W₄Ni₂C (No. 227)
functional: DFT (r2SCAN)
theoretical density: 16.17 g/cm^3
energy relative to competing phases: 2 meV atom⁻¹
cohesive energy of the solid: 7.05 eV atom⁻¹
total DOS at the Fermi energy: 0.52 per eV per atom

orthorhombic Zr₃N₄(100)
functional: DFT (r2SCAN)
surface energy: 1.6 J m⁻²

AgNpSe₂ (No. 14)
functional: DFT (r2SCAN)
average volume per atom: 24 Å³ per atom

Fe5Si (P-3m1)
functional: DFT (r2SCAN)
average volume per atom: 11 Å³ per atom

K₂Ta₃Cl₉ (No. 12)
functional: DFT (r2SCAN)
magnetic moment per atom: 0.0 μB per atom

FeB-type HfB(101)
functional: DFT-PBEsol
surface energy: 2.7 J m⁻²

MnNi₆Ge (No. 123)
functional: DFT (r2SCAN)
smallest principal plasma frequency: 4.61 eV
largest plasma energy ħω_p along any direction: 4.62 eV
plasma energy along the a direction: 4.61 eV
ħω_p,b: 4.61 eV
plasma energy along the c direction: 4.62 eV
square root of the Fermi-surface average of v_F²: 4.08 10⁵ m/s

PbLu₂S₄ (No. 62)
functional: G₀W₀@r²SCAN (with r²SCAN's spin-orbit coupling added)
calculated lowest direct G₀W₀ quasiparticle gap including SOC: 3.21 eV
lowest direct bandgap relative to the fundamental bandgap (one-shot GW with spin-orbit interaction): 0.31 eV